According to r2SCAN+rVV10, LiCaBi [F-43m, No. 216] has an E_f of -0.84 eV atom⁻¹. According to GGA-PBE, Cr2F5 [C2/c] has an E_f of -2.46 eV atom⁻¹.